DFT results

Q: What does DFT (PBEsol) give for titanium molybdenum silicide (Ti$_3$MoSi$_4$) (Pm) (+3% uniaxial strain along [010])?
A: The density of states within about 0.2 eV of the Fermi level is 0.703 states/eV per atom.

Q: What does DFT-LDA give for titanium disulfide (TiS$_2$) (P6$_3$/mmc) (-1% uniaxial strain along [0001])?
A: The lowest optical phonon at the zone centre (negative if imaginary) is 22.73 cm⁻¹.

Task: estimate the vdW-DF-cx result for K2TaSbO6 (P4/mmm) (at 4 GPa).
Answer: volume 12.6 Å³ per atom

Task: estimate the DFT (PBE) result for W$_2$CoNi intermetallic (Pmmm).
Answer: volume 13.3 Å³ per atom

Q: What does PBE+D3(BJ) give for ordered Hf$_{0.6}$Zr$_{0.4}$S$_2$ (C2/m)?
A: The hole mass (harmonic mean over directions) is 0.647 m_e.

Task: estimate the DFT (PBEsol) result for ordered Cs$_2$Hf$_{0.5}$Ti$_{0.5}$Cl$_6$ (R-3m).
Answer: calculated smallest direct gap 2.385 eV

Q: What does DFT (PBEsol) give for tungsten triselenide (WSe$_3$) (P6/mmm)?
A: The density is 5.494 g/cm³, the mean distance to the nearest neighbour is 2.451 Å, the lattice constant a is 9.498 Å, the lattice constant c is 4.884 Å and the mean distance from the Se site to its 2 nearest neighbours is 2.454 Å.

Q: What does DFT (PBE) give for TaCo2Al (P4/mmm) (spins ferromagnetic)?
A: The net moment is 0.41 μB per atom.
When TaCo2Al (phase not stated) is measured, the saturation moment per atom is 0.375 μB (at 4.2 or 5 K).

Q: What does DFT-LDA give for LiSbSe2 (R-3m)?
A: The mean electron mass is 0.16 electron masses.

Q: What does DFT (PBEsol) give for tantalum antimonide (Ta$_3$Sb$_2$) (R-3m) (on the lattice of V3Sb2)?
A: The calculated band gap is 0.00 eV.

Task: estimate the DFT (PBE) result for AuIn$_2$ intermetallic (Fm-3m) (+0.5% biaxial strain in the (001) plane).
Answer: density of states within about 0.2 eV of the Fermi level 0.352 states/eV per atom, mean Fermi velocity 11.42 10⁵ m/s, energy relative to the unstrained cell 0.260 meV/atom and mean in-plane stress, positive in tension 0.359 GPa

Q: What does GFN1-xTB (tight binding) give for ordered Sn$_{0.25}$Si$_{0.75}$C (P3m1)?
A: The calculated smallest direct gap is 2.732 eV.